Calculated properties

CsCe2CuS4 in Cmcm; HSE06 hybrid DFT; computed bandgap energy 1.92 eV
CdZn(SeCN)4 in I-4; HSE06 hybrid DFT; computed bandgap energy 4.19 eV